Within r2SCAN, a (101)-oriented film of LaOBr (~14 Å thick) is found to have a calculated energy gap of 3.8 eV.

Within PBEsol+DMFT, Si incorporated on the C sublattice (site 1 of 2) in Ti8C4NO3 (R-3m) (25% Si substitution) is found to have a largest long-lived d-shell local moment in the paramagnetic state of 0.112 μB and a largest instantaneous d-shell moment m_inst of 1.529 μB.

Within r2SCAN+rVV10, Ta2NbIn2Se6 (C2) is found to have a D(E) averaged from about 0.4 eV below to about 0.4 eV above E_F of 0.311 states/eV per atom.

Ti2WNi (P4/mmm) was studied in PBEsol, where its bulk modulus K equals 185 GPa.